DFT results

## O5 Sb1 Ta1 (space group Amm2, #38)
MACE-MPA-0 (machine-learned potential) results
bulk modulus: 183 GPa

## HfCo2 (space group Fd-3m)
WC results
density of states within about 0.2 eV of the Fermi level: 1.330 states/eV per atom
largest spin moment on one atom: 0.000 μB